Relaxed structures from a DFT study of Zr on Si's site at the Lomer edge dislocation in Si (Fd-3m)

They can include metastable forms and reference structures, such as a clean host or a free molecule. Learned potentials proposed many of the starting structures, and made any amorphous part.

The defect in the dipole's cell (Si559Zr), relaxed in r2SCAN:
560
Lattice="19.118 -19.3038 -1.9265 19.1181 19.3038 1.9234 0 0 15.3992" pbc="T T T"
Si 19.193 -17.247 -0.002
Si 21.211 -15.866 -0.002
Si 17.382 -15.841 -0.002
Si 15.885 -11.678 -0.003
Si 19.622 -11.739 -0.003
Si 23.465 -11.734 -0.003
Si 12.108 -11.566 -0.01
Si 25.447 -10.372 -0.003
Si 14.035 -10.299 -0.006
Si 17.777 -10.317 -0.003
Si 21.547 -10.346 -0.003
Si 8.275 -6.471 -0.002
Si 12.113 -6.476 -0.004
Si 15.831 -6.305 -0.002
Si 19.542 -6.182 -0.006
Si 23.406 -6.165 -0.002
Si 27.361 -6.042 -0.001
Si 31.284 -6.043 -0.001
Si 10.196 -5.236 -0.002
Si 6.495 -5.019 -0.002
Si 13.898 -5.025 -0.003
Si 17.587 -4.809 -0.003
Si 21.413 -4.793 -0.006
Si 25.302 -4.744 0
Si 33.338 -4.736 -0.001
Si 29.327 -4.586 0.002
Si 9.011 -1.239 -0.001
Si 11.396 -1.24 -0.001
Si 5.412 -0.762 0
Si 15 -0.76 -0.002
Si 1.537 -0.705 -0.001
Si 18.897 -0.685 -0.016
Si 35.897 -0.662 -0.004
Si 22.79 -0.646 0.022
Si 31.951 -0.542 -0.002
Si 26.778 -0.632 0.053
Si 24.755 0.692 0.151
Si 18.847 -18.59 1.923
Si 17.573 -14.484 1.922
Si 21.39 -14.495 1.922
Si 19.526 -13.106 1.922
Si 23.393 -13.136 1.922
Si 15.821 -12.989 1.923
Si 10.179 -9.033 1.91
Si 14.043 -9.012 1.92
Si 17.783 -8.978 1.92
Si 21.551 -8.954 1.921
Si 25.45 -8.937 1.922
Si 29.315 -8.931 1.923
Si 12.112 -7.76 1.916
Si 8.264 -7.744 1.923
Si 15.889 -7.622 1.921
Si 19.63 -7.556 1.919
Si 23.471 -7.57 1.922
Si 27.379 -7.489 1.923
Si 10.2 -3.99 1.923
Si 6.589 -3.717 1.923
Si 13.811 -3.724 1.924
Si 17.408 -3.444 1.917
Si 21.24 -3.422 1.919
Si 25.195 -3.35 1.93
Si 33.466 -3.337 1.923
Si 29.348 -3.146 1.943
Si 8.512 -2.474 1.923
Si 11.89 -2.476 1.923
Si 4.99 -2.096 1.925
Si 15.411 -2.099 1.922
Si 19.225 -2.036 1.915
Si 23.091 -2.011 1.941
Si 35.569 -2.016 1.922
Si 31.573 -1.894 1.926
Si 7.939 1.896 1.924
Si 12.456 1.895 1.923
Si 3.935 2.023 1.924
Si 16.46 2.025 1.923
Si 20.322 2.071 1.929
Si 34.512 2.102 1.921
Si 27.611 2.469 1.916
Si 30.994 2.482 1.921
Si 10.195 3.109 1.923
Si 6.042 3.343 1.924
Si 14.349 3.344 1.923
Si 18.295 3.447 1.924
Si 22.124 3.477 1.919
Si 25.694 3.728 1.911
Si 32.915 3.726 1.921
Si 29.298 3.989 1.917
Si 8.256 7.481 1.924
Si 12.13 7.483 1.925
Si 16.035 7.577 1.927
Si 23.615 7.632 1.922
Si 27.344 7.699 1.888
Si 10.193 8.924 1.925
Si 14.055 8.936 1.925
Si 17.934 8.99 1.938
Si 21.723 8.994 1.925
Si 25.457 9.015 1.924
Si 29.279 8.979 1.905
Si 23.684 12.999 1.922
Si 16.111 13.144 1.926
Si 19.977 13.116 1.924
Si 18.113 14.503 1.924
Si 21.931 14.492 1.923
Si 27.128 -1.952 1.967
Si 24.115 2.092 1.962
Si 19.851 7.612 1.952
Si 19.195 -17.246 3.848
Si 21.212 -15.865 3.848
Si 17.385 -15.839 3.848
Si 15.891 -11.675 3.848
Si 19.624 -11.738 3.847
Si 23.466 -11.734 3.847
Si 12.119 -11.558 3.849
Si 25.448 -10.373 3.847
Si 14.044 -10.292 3.849
Si 17.781 -10.313 3.848
Si 21.548 -10.346 3.847
Si 8.279 -6.47 3.849
Si 12.107 -6.488 3.848
Si 15.829 -6.307 3.845
Si 19.536 -6.188 3.844
Si 23.401 -6.172 3.849
Si 27.359 -6.045 3.85
Si 10.198 -5.236 3.848
Si 6.497 -5.019 3.849
Si 13.892 -5.033 3.847
Si 17.584 -4.808 3.843
Si 21.406 -4.804 3.844
Si 33.335 -4.732 3.849
Si 9.008 -1.242 3.849
Si 11.39 -1.244 3.849
Si 5.412 -0.762 3.849
Si 14.984 -0.765 3.847
Si 1.539 -0.705 3.849
Si 18.859 -0.704 3.847
Si 35.901 -0.662 3.847
Si 31.959 -0.54 3.849
Si 7.548 0.546 3.849
Si 12.848 0.545 3.848
Si 3.604 0.67 3.849
Si 16.791 0.669 3.847
Si 34.093 0.771 3.847
Si 28.121 1.248 3.846
Si 30.501 1.249 3.847
Si 10.195 4.57 3.848
Si 6.168 4.74 3.849
Si 14.222 4.741 3.849
Si 18.116 4.815 3.85
Si 21.93 4.83 3.848
Si 25.604 5.02 3.843
Si 33.01 5.027 3.846
Si 29.302 5.235 3.844
Si 8.232 6.033 3.848
Si 12.158 6.033 3.849
Si 16.112 6.171 3.849
Si 19.974 6.21 3.849
Si 23.684 6.32 3.847
Si 27.383 6.471 3.845
Si 31.223 6.471 3.845
Si 21.727 10.33 3.849
Si 25.46 10.298 3.848
Si 19.88 11.75 3.85
Si 23.617 11.688 3.848
Si 22.12 15.849 3.848
Si 18.293 15.874 3.848
Si 20.31 17.255 3.848
Si 31.287 -6.049 3.854
Si 25.296 -4.75 3.851
Si 29.331 -4.597 3.86
Si 22.731 -0.659 3.86
Si 26.681 -0.553 3.852
Si 20.666 0.717 3.85
Si 24.537 0.767 3.872
Si 14.06 10.369 3.851
Si 17.946 10.37 3.859
Si 16.031 11.749 3.855
Si 12.135 11.815 3.851
Si 18.847 -18.59 5.773
Si 17.573 -14.483 5.774
Si 21.39 -14.495 5.773
Si 19.526 -13.106 5.773
Si 23.393 -13.136 5.772
Si 15.821 -12.988 5.774
Si 10.18 -9.033 5.788
Si 14.045 -9.009 5.777
Si 17.782 -8.977 5.774
Si 21.549 -8.956 5.772
Si 25.45 -8.941 5.772
Si 29.316 -8.934 5.772
Si 12.113 -7.76 5.781
Si 8.265 -7.743 5.775
Si 15.892 -7.618 5.775
Si 19.629 -7.555 5.773
Si 23.471 -7.576 5.772
Si 27.379 -7.493 5.772
Si 10.198 -3.991 5.774
Si 6.587 -3.718 5.774
Si 13.806 -3.727 5.772
Si 17.395 -3.457 5.772
Si 21.221 -3.438 5.772
Si 25.174 -3.348 5.772
Si 33.463 -3.337 5.773
Si 29.324 -3.121 5.772
Si 8.51 -2.475 5.774
Si 11.887 -2.477 5.774
Si 4.989 -2.096 5.774
Si 15.404 -2.101 5.772
Si 19.205 -2.051 5.772
Si 23.067 -2.032 5.773
Si 35.569 -2.015 5.772
Si 27.069 -1.901 5.772
Si 31.569 -1.892 5.773
Si 7.939 1.896 5.774
Si 12.454 1.895 5.773
Si 3.936 2.023 5.774
Si 16.457 2.023 5.773
Si 20.313 2.065 5.773
Si 24.103 2.105 5.773
Si 34.516 2.104 5.772
Si 27.618 2.476 5.772
Si 30.997 2.482 5.773
Si 10.195 3.109 5.774
Si 6.043 3.343 5.774
Si 14.348 3.342 5.774
Si 18.294 3.443 5.773
Si 22.119 3.473 5.773
Si 25.698 3.725 5.773
Si 32.919 3.727 5.772
Si 29.305 3.993 5.773
Si 8.258 7.48 5.773
Si 12.134 7.48 5.773
Si 16.041 7.572 5.773
Si 19.879 7.574 5.773
Si 23.615 7.63 5.773
Si 27.375 7.744 5.773
Si 10.196 8.921 5.773
Si 14.061 8.931 5.773
Si 17.954 8.967 5.774
Si 21.726 8.993 5.773
Si 25.458 9.016 5.773
Si 29.305 9.01 5.772
Si 23.686 13 5.772
Si 19.979 13.118 5.773
Si 16.107 13.152 5.774
Si 18.114 14.505 5.774
Si 21.932 14.493 5.773
Si 19.193 -17.246 7.698
Si 21.211 -15.866 7.698
Si 17.382 -15.84 7.698
Si 15.886 -11.676 7.7
Si 19.621 -11.739 7.699
Si 23.465 -11.734 7.698
Si 12.109 -11.565 7.707
Si 25.447 -10.373 7.698
Si 14.036 -10.297 7.702
Si 17.778 -10.314 7.7
Si 21.546 -10.346 7.698
Si 8.275 -6.471 7.701
Si 12.113 -6.476 7.702
Si 15.831 -6.303 7.702
Si 19.537 -6.188 7.701
Si 23.402 -6.172 7.695
Si 27.359 -6.045 7.694
Si 31.287 -6.05 7.69
Si 10.196 -5.236 7.7
Si 6.494 -5.018 7.7
Si 13.898 -5.025 7.701
Si 17.586 -4.806 7.703
Si 21.407 -4.803 7.7
Si 25.296 -4.75 7.693
Si 33.339 -4.737 7.695
Si 29.332 -4.597 7.685
Si 9.008 -1.241 7.698
Si 11.39 -1.243 7.699
Si 5.412 -0.762 7.699
Si 14.983 -0.765 7.697
Si 1.539 -0.705 7.699
Si 18.859 -0.705 7.698
Si 22.731 -0.659 7.686
Si 35.901 -0.662 7.697
Si 26.681 -0.553 7.693
Si 31.959 -0.54 7.696
Si 7.547 0.546 7.699
Si 12.848 0.545 7.699
Si 3.603 0.67 7.699
Si 16.791 0.669 7.698
Si 20.666 0.717 7.695
Si 24.537 0.766 7.673
Si 34.093 0.771 7.696
Si 28.121 1.248 7.699
Si 30.501 1.25 7.699
Si 10.195 4.57 7.699
Si 6.168 4.741 7.699
Si 14.222 4.741 7.698
Si 18.116 4.815 7.697
Si 21.93 4.829 7.699
Si 25.604 5.021 7.702
Si 33.011 5.028 7.698
Si 29.302 5.235 7.702
Si 8.231 6.033 7.699
Si 12.158 6.033 7.699
Si 16.112 6.171 7.698
Si 19.974 6.209 7.697
Si 23.684 6.32 7.699
Si 27.383 6.471 7.701
Si 31.223 6.471 7.699
Si 21.727 10.329 7.697
Si 25.461 10.299 7.698
Si 14.064 10.363 7.698
Si 17.947 10.37 7.688
Si 16.032 11.748 7.693
Si 19.881 11.75 7.697
Si 23.618 11.688 7.698
Si 12.141 11.805 7.698
Si 22.12 15.849 7.698
Si 18.292 15.874 7.698
Si 20.31 17.255 7.698
Si 18.843 -18.591 9.623
Si 17.565 -14.484 9.624
Si 21.386 -14.495 9.623
Si 19.521 -13.107 9.623
Si 23.39 -13.137 9.622
Si 15.811 -12.991 9.624
Si 10.182 -9.025 9.629
Si 14.045 -9.009 9.625
Si 17.783 -8.978 9.626
Si 21.551 -8.954 9.623
Si 25.45 -8.937 9.622
Si 29.315 -8.931 9.621
Si 12.115 -7.755 9.626
Si 8.26 -7.747 9.626
Si 15.891 -7.62 9.625
Si 19.631 -7.555 9.626
Si 23.471 -7.57 9.622
Si 27.379 -7.49 9.621
Si 10.2 -3.989 9.625
Si 6.588 -3.717 9.625
Si 13.812 -3.72 9.625
Si 17.409 -3.443 9.629
Si 21.24 -3.423 9.625
Si 25.195 -3.35 9.614
Si 33.467 -3.34 9.621
Si 29.348 -3.146 9.602
Si 8.512 -2.473 9.625
Si 11.89 -2.475 9.624
Si 4.989 -2.095 9.624
Si 15.412 -2.096 9.624
Si 19.225 -2.035 9.63
Si 23.09 -2.012 9.605
Si 27.128 -1.952 9.578
Si 35.569 -2.016 9.621
Si 31.574 -1.895 9.618
Si 7.939 1.896 9.624
Si 12.456 1.895 9.624
Si 3.935 2.023 9.624
Si 16.46 2.025 9.623
Si 20.321 2.071 9.616
Si 24.116 2.091 9.583
Si 34.512 2.103 9.622
Si 27.611 2.469 9.629
Si 30.994 2.482 9.624
Si 10.195 3.109 9.624
Si 6.042 3.343 9.624
Si 14.349 3.344 9.624
Si 18.295 3.447 9.623
Si 22.124 3.477 9.627
Si 25.694 3.728 9.634
Si 32.916 3.727 9.623
Si 29.298 3.988 9.628
Si 8.256 7.48 9.624
Si 12.13 7.481 9.623
Si 16.036 7.575 9.622
Si 19.851 7.611 9.595
Si 23.616 7.632 9.623
Si 10.193 8.922 9.623
Si 14.057 8.932 9.624
Si 17.934 8.989 9.609
Si 21.724 8.994 9.622
Si 25.457 9.015 9.622
Si 29.28 8.979 9.639
Si 23.684 12.999 9.624
Si 16.112 13.143 9.622
Si 19.978 13.116 9.623
Si 18.113 14.503 9.623
Si 21.931 14.492 9.623
Si 27.344 7.699 9.658
Si 24.754 0.691 11.394
Si 19.182 -17.245 11.548
Si 21.204 -15.866 11.547
Si 17.367 -15.842 11.547
Si 15.886 -11.677 11.549
Si 19.622 -11.739 11.548
Si 23.465 -11.734 11.547
Si 12.113 -11.56 11.548
Si 25.447 -10.371 11.547
Si 14.039 -10.296 11.548
Si 17.778 -10.316 11.549
Si 21.548 -10.346 11.547
Si 8.275 -6.47 11.549
Si 12.113 -6.476 11.549
Si 15.831 -6.304 11.549
Si 23.406 -6.165 11.546
Si 27.361 -6.042 11.546
Si 31.284 -6.044 11.546
Si 10.196 -5.236 11.549
Si 6.494 -5.019 11.549
Si 13.899 -5.024 11.549
Si 17.587 -4.809 11.549
Si 25.302 -4.744 11.544
Si 33.338 -4.736 11.546
Si 29.328 -4.586 11.543
Si 9.011 -1.238 11.549
Si 11.395 -1.24 11.549
Si 5.411 -0.762 11.549
Si 15.001 -0.758 11.549
Si 1.537 -0.705 11.55
Si 35.897 -0.662 11.547
Si 22.791 -0.645 11.523
Si 26.777 -0.632 11.492
Si 31.951 -0.542 11.546
Si 7.547 0.547 11.549
Si 12.857 0.548 11.549
Si 3.602 0.67 11.549
Si 34.086 0.767 11.546
Si 30.497 1.25 11.549
Si 10.192 4.571 11.549
Si 6.165 4.741 11.549
Si 14.215 4.744 11.548
Si 18.105 4.828 11.539
Si 21.857 4.92 11.487
Si 32.998 5.027 11.549
Si 8.229 6.033 11.549
Si 12.152 6.035 11.548
Si 16.101 6.175 11.55
Si 19.924 6.268 11.512
Si 23.683 6.312 11.541
Si 21.723 10.328 11.548
Si 14.06 10.369 11.547
Si 17.95 10.362 11.546
Si 16.034 11.744 11.548
Si 19.879 11.75 11.547
Si 23.615 11.686 11.548
Si 12.135 11.815 11.546
Si 22.119 15.848 11.548
Si 18.293 15.873 11.548
Si 20.31 17.255 11.548
Si 19.542 -6.182 11.551
Si 21.412 -4.793 11.55
Si 18.897 -0.684 11.562
Si 16.811 0.681 11.552
Si 20.708 0.757 11.556
Si 28.12 1.24 11.558
Si 25.526 4.893 11.643
Si 29.273 5.221 11.562
Si 27.308 6.388 11.579
Si 31.2 6.459 11.554
Si 25.454 10.293 11.551
Si 18.843 -18.591 13.473
Si 17.565 -14.485 13.471
Si 21.386 -14.495 13.472
Si 19.521 -13.107 13.472
Si 23.39 -13.136 13.472
Si 15.811 -12.992 13.472
Si 10.182 -9.026 13.469
Si 14.045 -9.009 13.472
Si 17.783 -8.978 13.472
Si 21.552 -8.953 13.472
Si 25.451 -8.936 13.472
Si 29.315 -8.931 13.472
Si 12.115 -7.756 13.471
Si 8.26 -7.747 13.472
Si 15.892 -7.62 13.473
Si 19.631 -7.556 13.472
Si 23.473 -7.568 13.472
Si 27.38 -7.487 13.472
Si 10.201 -3.989 13.473
Si 6.589 -3.716 13.474
Si 13.814 -3.719 13.473
Si 17.406 -3.45 13.472
Si 21.244 -3.409 13.471
Si 25.197 -3.348 13.472
Si 33.465 -3.339 13.472
Si 29.336 -3.132 13.472
Si 8.513 -2.472 13.473
Si 11.891 -2.475 13.473
Si 4.989 -2.096 13.474
Si 15.415 -2.096 13.473
Si 19.221 -2.043 13.472
Si 23.106 -1.999 13.472
Si 35.568 -2.017 13.472
Si 27.104 -1.924 13.472
Si 31.57 -1.895 13.472
Zr 23.406 1.49 13.474
Si 7.937 1.897 13.474
Si 12.456 1.897 13.474
Si 3.93 2.024 13.474
Si 16.466 2.035 13.473
Si 34.489 2.105 13.471
Si 20.347 2.152 13.472
Si 27.473 2.444 13.471
Si 30.949 2.496 13.472
Si 10.194 3.109 13.474
Si 6.039 3.343 13.473
Si 14.346 3.349 13.474
Si 25.329 3.375 13.473
Si 18.292 3.47 13.474
Si 32.885 3.726 13.471
Si 22.043 3.751 13.473
Si 29.198 3.95 13.472
Si 8.256 7.481 13.473
Si 12.13 7.482 13.473
Si 16.034 7.578 13.473
Si 19.865 7.59 13.473
Si 23.603 7.619 13.473
Si 27.355 7.711 13.472
Si 10.194 8.924 13.474
Si 14.054 8.937 13.473
Si 17.945 8.976 13.473
Si 21.722 8.993 13.473
Si 25.45 9.003 13.473
Si 29.287 8.988 13.472
Si 23.683 12.999 13.473
Si 16.111 13.144 13.473
Si 19.977 13.115 13.473
Si 18.113 14.503 13.473
Si 21.93 14.492 13.473
Si 25.527 4.894 15.302
Si 7.547 0.546 15.398
Si 12.857 0.547 15.397
Si 3.602 0.67 15.399
Si 16.811 0.68 15.394
Si 20.708 0.757 15.388
Si 34.085 0.767 15.397
Si 28.12 1.241 15.385
Si 30.496 1.251 15.395
Si 10.192 4.571 15.398
Si 6.165 4.741 15.398
Si 14.214 4.744 15.399
Si 18.105 4.829 15.408
Si 32.997 5.026 15.395
Si 29.273 5.221 15.382
Si 8.229 6.034 15.398
Si 12.152 6.035 15.399
Si 16.1 6.176 15.398
Si 19.924 6.269 15.434
Si 23.683 6.312 15.404
Si 27.308 6.389 15.366
Si 31.199 6.458 15.389
Si 21.723 10.328 15.398
Si 25.455 10.293 15.394
Si 14.059 10.37 15.399
Si 17.95 10.363 15.401
Si 16.033 11.744 15.399
Si 19.879 11.75 15.399
Si 23.614 11.686 15.397
Si 12.135 11.816 15.399
Si 22.12 15.848 15.398
Si 18.292 15.873 15.398
Si 20.309 17.254 15.398
Si 21.856 4.921 15.458
